Computed values

BeCaSi2As4 (I-4, no. 82) was studied in DFT (PBEsol), where its stiffness matrix element C13 equals 55.69 GPa, its stiffness matrix element C33 equals 64.47 GPa, its stiffness matrix element C44 equals 12.45 GPa, its Hill-averaged Poisson ratio equals 0.438, its vL (polycrystal) equals 4.412 km/s and its transverse acoustic velocity vT in polycrystalline form equals 1.462 km/s. Within DSH, Te2Se (P63mc, no. 186) (+1% strain applied along the [1-100] axis) is found to have a calculated band gap of 0.69 eV.